Computed values

Compound & Case & Method & Remark & Result \\
\hline
thermal ALD of TiAl on Al-terminated γ-TiAl(110) from Ti(CH3CH(CH3)O)4, then Al(CH3)2Cl, then H2 & doses: 10 Pa for 2 s then 100 Pa for 10 s then 100 Pa for 10 s, with 5 s purges & a mean-field microkinetic model on RPBE//rev-vdW-DF2 (worse than guessing on published processes) & this model missed its lab check; the model has no sink for the precursor's carbon, so any that stays limits growth; some by-products' volatility is assumed; saturation is unsure, as dense layers rebuild the surface; no growth of TiAl, with solid C favoured; that may be false, as this functional puts deposition too far uphill & net number of Al atoms deposited per unit area per cycle at 300 °C 0.00 atoms/nm²; net number of Ti atoms deposited per unit area per cycle at 300 °C 0.00 atoms/nm²; net number of Al atoms deposited per unit area per cycle at 400 °C 0.00 atoms/nm²; net number of Ti atoms deposited per unit area per cycle at 400 °C 0.00 atoms/nm² \\
thermal ALD of Al3Ta on Al-terminated Al3Ta(110) from Ta(CH3O)5, then Al(CH3)3, then H2 & doses: 10 Pa for 2 s then 100 Pa for 10 s then 100 Pa for 10 s, with 5 s purges & a mean-field microkinetic model on optB88-vdW//rev-vdW-DF2 (worse than guessing on published processes) & this model missed its lab check; the model has no sink for the precursor's carbon, so any that stays limits growth; saturation is unsure, as dense layers rebuild the surface; no growth of Al3Ta, with solid TaC favoured; that may be false, as this functional puts deposition too far uphill & net number of Al atoms deposited per unit area per cycle at 200 °C 0.00 atoms/nm²; net number of Ta atoms deposited per unit area per cycle at 200 °C 0.00 atoms/nm² \\
thermal ALD of CoAl on Al/Co-terminated CoAl(110) from CoCp(CO)2, then Al(N(CH3)2)3, then H2 & doses: 10 Pa for 2 s then 100 Pa for 10 s then 100 Pa for 10 s, with 5 s purges & a mean-field microkinetic model on RPBE//rev-vdW-DF2 (worse than guessing on published processes) & this model missed its lab check; the model has no sink for the precursor's carbon, so any that stays limits growth; no growth of CoAl; that may be false, as this functional puts deposition too far uphill & net number of Al atoms deposited per unit area per cycle at 200 °C 0.00 atoms/nm²; net number of Co atoms deposited per unit area per cycle at 200 °C 0.00 atoms/nm²; net number of Al atoms deposited per unit area per cycle at 300 °C 0.00 atoms/nm²; net number of Co atoms deposited per unit area per cycle at 300 °C 0.00 atoms/nm² \\